SrMgZn2Ga2 (P-3m1) was studied in DFT-r2SCAN, where its density equals 5.131 g/cm³, its mean distance to the nearest neighbour equals 2.720 Å, its lattice constant a equals 4.364 Å, its lattice constant c equals 7.498 Å and its mean distance from the Zn site to its 7 nearest neighbours equals 2.752 Å.
Within DFT-r2SCAN, AgMn2AlO4 (I-42m) (remark: not the ground state) is found to have a density of 4.971 g/cm³, a mean distance to the nearest neighbour of 1.913 Å, a lattice constant a of 4.941 Å, a lattice constant c of 8.448 Å and a mean distance from Mn to its 4 nearest neighbours of 2.063 Å.
Ti6Mo2Cu3Ni (I4mm) was studied in DFT-r2SCAN, where its density equals 6.882 g/cm³, its mean distance to the nearest neighbour equals 2.635 Å, its lattice constant a equals 4.444 Å, its lattice constant c equals 17.80 Å, its mean distance from Cu to its 14 nearest neighbours equals 2.847 Å and its mean distance from Ni to its 14 nearest neighbours equals 2.839 Å.
Pt4Ag3 (I4/mmm) was studied in DFT-r2SCAN, where its density equals 16.36 g/cm³, its mean distance to the nearest neighbour equals 2.775 Å, its lattice constant a equals 2.775 Å, its lattice constant c equals 29.10 Å and its mean distance from the Pt site to its 12 nearest neighbours equals 2.814 Å.
Within DFT-r2SCAN, MgPtGa3 (I4mm) is found to have a density of 8.059 g/cm³, a mean distance to the nearest neighbour of 2.591 Å, a lattice constant a of 3.824 Å, a lattice constant c of 12.08 Å and a mean distance from the Mg site to its 16 nearest neighbours of 3.257 Å.
zirconium monoboride (ZrB) (Cmcm) was studied in DFT-r2SCAN, where its density equals 6.249 g/cm³, its mean distance to the nearest neighbour equals 2.220 Å, its lattice constant a equals 3.558 Å, its lattice constant b equals 9.380 Å, its lattice constant c equals 3.250 Å and its mean distance from the Zr site to its 7 nearest neighbours equals 2.595 Å. Experimentally, ZrB (NaCl type, Fm-3m) has a density of 6.5 g/cm³.
TaTiMo2Si4 (Pm) was studied in DFT-r2SCAN, where its density equals 7.635 g/cm³, its mean distance to the nearest neighbour equals 2.516 Å, its lattice constant a equals 4.846 Å, its lattice constant b equals 3.997 Å, its lattice constant c equals 5.988 Å and its β of the conventional cell equals 91.56 °.
Within DFT-r2SCAN, SrLa2ZrO6 (R-3) is found to have a density of 5.723 g/cm³, a mean distance to the nearest neighbour of 2.197 Å, a lattice constant a of 6.144 Å, a lattice constant c of 14.72 Å and a mean distance from the Zr site to its 6 nearest neighbours of 2.111 Å.
SrSc2ZrO6 (P-3m1) was studied in DFT-PBEsol, where its density equals 4.514 g/cm³, its mean distance to the nearest neighbour equals 2.066 Å, its lattice constant a equals 3.583 Å, its lattice constant c equals 12.07 Å and its mean distance from the Zr site to its 8 nearest neighbours equals 2.226 Å.
Within DFT-r2SCAN, LaLiOSe (P4/nmm) is found to have a density of 5.258 g/cm³, a mean distance to the nearest neighbour of 2.469 Å, a lattice constant a of 4.092 Å, a lattice constant c of 9.086 Å and a mean distance from the Li site to its 8 nearest neighbours of 2.726 Å.
Within DFT-r2SCAN, YCo2Sn (Fm-3m) is found to have a density of 8.142 g/cm³, a mean distance to the nearest neighbour of 2.783 Å, a lattice constant a of 6.428 Å and a mean distance from the Co site to its 14 nearest neighbours of 2.968 Å.
LiRh2Mg (Fm-3m) was studied in DFT-r2SCAN, where its density equals 7.216 g/cm³, its mean distance to the nearest neighbour equals 2.607 Å, its lattice constant a equals 6.020 Å and its mean distance from the Mg site to its 8 nearest neighbours equals 2.607 Å.